formula; space group; functional; result
Co4HfV3; Im-3m; r2SCAN-L; "density of electronic states g(E) within roughly 0.4 eV on either side of the Fermi level 0.871 states/eV per atom; spin polarisation near the Fermi level 77.72 %; highest spin moment of any atom 1.233 μ_B; alloy formation enthalpy from the Pm-3m parent compounds CoV and CoHf 53.92 meV/atom"
rhombohedral Al3B4N7; R3m, #160; PBEsol; "c13 99.25 GPa; c33 720.4 GPa; c44 128.1 GPa; ν_VRH 0.249; estimated Vickers hardness (empirical correlation) 24.31 GPa; speed of sound (longitudinal, polycrystalline) 11.97 km/s"
rhombohedral Sn4SSe2Te; R3m, #160; r2SCAN+SOC; theoretical minimum direct band gap 0.188 eV
TaVAl; Imma; LAK; E_f -0.31 eV/atom